Calculations on Bi17W3O33 in P1 with r2SCAN+U (remark: the magnetic order is undecided) yield a magnetization M of 0.0 Bohr magnetons per atom. Calculations on Zr2P4O13S in C2 with r2SCAN+rVV10 yield a magnetization M of 0.0 Bohr magnetons per atom. Calculations on chalcopyrite BeCN2 in I-42d with HSE06 yield a magnetization M of 0.0 Bohr magnetons per atom. Calculations on Mg2Hf2Te4IBr3 in P3m1 with r2SCAN+D4 yield a magnetization M of 0.0 Bohr magnetons per atom. Calculations on Cu1 Dy2 K1 O4 in P2/m, no. 10 with r2SCAN+U (remark: 4f moments left out) yield a magnetization M of 0.0 Bohr magnetons per atom. With PBEsol, we obtain for TiNb6Al in R-3m a magnetization M of 0.0 Bohr magnetons per atom. With r2SCAN+rVV10, we obtain for GaSbSe in Pnma a magnetization M of 0.0 Bohr magnetons per atom. With r2SCAN+rVV10, we obtain for sodium pentazolate (NaN5) in C2/c, no. 15 a magnetization M of 0.0 Bohr magnetons per atom. Calculations on Cr3 Ir1 N1 in Pm-3m, no. 221 with OFR2 yield a magnetization M of 0.2 Bohr magnetons per atom. Calculations on Be3 Pd2 Si1 in R-3m, no. 166 with r2SCAN yield a magnetization M of 0.0 Bohr magnetons per atom. With r2SCAN, we obtain for O4 Sb1 Sc1 in Cmmm, no. 65 a magnetization M of 0.0 Bohr magnetons per atom. Calculations on C3 Hf2 N11 Si8 Sm1 Yb1 in P1, no. 1 with r2SCAN (remark: 4f moments left out) yield a magnetization M of 0.0 Bohr magnetons per atom. With r2SCAN+rVV10, we obtain for Ag1 B1 S2 in R3c, no. 161 a magnetization M of 0.0 Bohr magnetons per atom. Calculations on Bi1 Mg1 Se3 Y3 in P4/mmm, no. 123 with r2SCAN+rVV10 yield a magnetization M of 0.0 Bohr magnetons per atom. Calculations on ordered In1.2Ga0.8Te5 in I-4, no. 82 with r2SCAN+rVV10 yield a magnetization M of 0.0 Bohr magnetons per atom. With HSE06, we obtain for Ca1 Na2 Nb4 O8 in Cmce, no. 64 a magnetization M of 0.0 Bohr magnetons per atom.